First-principles data

transition-state theory on ωB97M-V//r²SCAN+rVV10 run on a-SiO2 with an OH site density of 4.1 sites/nm², reaction O-H* + Ru(dmbd)(CO)3 → O-Ru(CO)3(dmbd·H)* (Ru(dmbd)(CO)3 = tricarbonyl(2,3-dimethylbutadiene)ruthenium) at a full inhibitor layer of (dimethylamino)trimethylsilane (bound by SiMe3(NMe2) + H* → SiC3H9* + C2H7N; 2.8 per nm²), 1.45 nm² cell, gas at 10 Pa (remark: not checked against measurements; a higher saddle may lie on the way; one patch of a glass that a learned potential made; the slab has a lower form; with estimated vibrations) finished: Arrhenius activation energy for reaction from the adsorbed state (250 °C) = 3.58 eV, base-10 logarithm of the unimolecular rate constant from the adsorbed state in s⁻¹ at 250 °C = -23.4, log10 of the reverse rate constant in s⁻¹ at 250 °C = -2.6, log10 of the reaction probability at 250 °C = -36.8